| compound | symmetry | case | method | remark | result |
|---|---|---|---|---|---|
| ZrHf$_{3}$O$_{8}$ | No. 121 | (001) in-plane biaxial strain of +1% | LAK | doubtful | hole effective mass m$_{h}$* harmonically averaged over directions 1.513 m0 |
| V$_{2}$Se$_{3}$SH$_{2}$ | No. 6 | - | r2SCAN+D3(BJ) | - | V/N 14 Å3/atom |
| Sn$_{2}$Li$_{2}$YCa | No. 164 | - | hybrid DFT (HSE06) | - | V/N 24 Å3/atom |
| C10H24Cu2N4O8 | P-1 | at 4 GPa | LDA+U | not the ground state; doubtful | hole effective mass m$_{h}$* harmonically averaged over directions 2.044 m0 |